monoclinic Hg2ZnS3 (space group C2)
functional: DFT (PBE)
remark: without LO-TO splitting
maximum zone-center phonon frequency (no LO-TO splitting): 348 cm⁻¹

rhombohedral CoNi3Si4 (space group R3)
functional: DFT (PBE)
lattice constant a: 6.370 angstrom
lattice parameter c: 7.741 angstrom
density: 6.362 g cm⁻³
⟨d_NN⟩: 2.358 angstrom